DFT results

At the DFT (r2SCAN) level, Li2Mg2Ag5 (space group P-1) shows a ΔE_f of -0.2 eV per atom.
According to DFT (r2SCAN), a neutral vacant N site in Ti8C2N3 (space group C2/m) has a change in total cell magnetization due to one vacancy of 0.00 Bohr magnetons.
At the DFT (r2SCAN) level, Ag4In (space group Pnma) shows a calculated bandgap energy of 0.0 eV.
According to r2SCAN+rVV10, LiCd2GaS4 (space group I-42m) has a shear modulus of elasticity of 19 GPa and a Young's modulus (Y) of 51 GPa.
At the DFT (r2SCAN) level, NdAu2Ge2(102) surface (space group I4/mmm) shows a specific surface energy of 0.8 J/m2.
At the r2SCAN+rVV10 level, Hg4In5Se (space group R-3m) shows a bulk elastic modulus of 41 GPa.
According to r2SCAN+rVV10, RbLiS (space group P4/nmm) has a density of 2.99 g/cc, a signed distance to the hull of all other phases (positive above) of -43 meV/atom and a cohesion energy of 3.25 eV per atom.
At the DFT (r2SCAN) level, Sr17ScCu18P18 (space group P-3m1) shows a density of 4.88 g/cc, a signed distance to the hull of all other phases (positive above) of 28 meV/atom, a cohesion energy of 4.01 eV per atom and a N(E_F) of 0.18 per eV per atom.
At the the study of doping limits (r2SCAN+rVV10, against HSE06's band edges) level, Na4P2Se6 (space group Cmce) shows an n-type doping limit below the CBM of 0.52 eV.
According to a learned potential, quasi-harmonic to first order, on a structure that the potential relaxed and DFT didn't, C40 niobium disilicide has an α_c (300 K, MLIP) of 6.9 10⁻⁶/K. Experiment gives it a linear thermal expansion coefficient of 11.7 10⁻⁶/K (273 to 1473 K).
According to DFT (r2SCAN), Ni2GaGe3(011) surface (space group C222_1) (no spin) has a workfunction of 4.7 eV.
According to r2SCAN+U, CaCrP2O7 (space group P-1) has a calculated bandgap energy of 2.6 eV.
According to DFT (r2SCAN), hafnium tungstate(110) surface (space group C2/c) has a specific surface energy of 0.6 J/m2.
According to the study of a defect in HSE06 (with r2SCAN+rVV10's lattice and size correction), Zr incorporated on the Sr sublattice in Sr2OCl2 (space group Ibam) has a donor level below the CBM (HSE06) of 0.70 eV and a deepest defect transition level measured from the nearer of the VBM and CBM (HSE06) of 1.51 eV.
At the r2SCAN+rVV10 level, a neutral N vacancy in LaEuN2 (space group R-3m) (N-rich) shows a ΔE_f of 0.7 eV.
According to r2SCAN+rVV10, CsLa2CuSe4 (space group Cmcm) has a ΔE_f of -1.8 eV per atom.